Computed values

Q: What does HSE06 give for Pb substituting for Mg (PbMg) in MgSc$_{3}$Au$_{2}$ (space group Pmc2$_{1}$, orthorhombic) (1 in 4)?
A: The density of states N(E) averaged over approximately E$_{F}$ ± 0.4 eV is 0.428 states/eV per atom.

Task: estimate the PBEsol result for Hg substituting for Ga (HgGa) in Nb$_{4}$InGaB$_{2}$ (space group P-6m2, hexagonal) (1 in 4).
Answer: density of states N(E) averaged over approximately E$_{F}$ ± 0.4 eV 0.364 states/eV per atom

Task: estimate the OFR2 result for a neutral H interstitial in WN (space group Pm-3m) (48-atom cell).
Answer: density of states N(E) averaged over approximately E$_{F}$ ± 0.4 eV 0.282 states/eV per atom

Q: What does HSE06 give for a neutral Ag interstitial in Ag2GeTe3 (space group Cm) (30-atom cell)?
A: The density of states N(E) averaged over approximately E$_{F}$ ± 0.4 eV is 0.167 states/eV per atom.

Q: What does v2-sregTM give for In$_{2}$GaSb$_{3}$ (space group C2/m, monoclinic)?
A: The density of states N(E) averaged over approximately E$_{F}$ ± 0.4 eV is 0.358 states/eV per atom.

Task: estimate the BEEF-vdW result for CoPdSb$_{2}$ (space group P-3m1, trigonal).
Answer: density of states N(E) averaged over approximately E$_{F}$ ± 0.4 eV 0.598 states/eV per atom

Task: estimate the r2SCAN result for Ge substituting for Sn in RuAgSn4 (space group Fmmm) (1 in 16).
Answer: density of states N(E) averaged over approximately E$_{F}$ ± 0.4 eV 0.350 states/eV per atom

Task: estimate the PBEsol result for V6CuAg3 (space group Amm2) (remark: doubtful: it relaxed to a cell whose proportions differ from the given one's by over 8%).
Answer: density of states N(E) averaged over approximately E$_{F}$ ± 0.4 eV 0.832 states/eV per atom and excess enthalpy over a mechanical mixture of I4/mmm V$_{3}$Cu$_{2}$ and I4/mmm V$_{3}$Ag$_{2}$ 26.85 meV/atom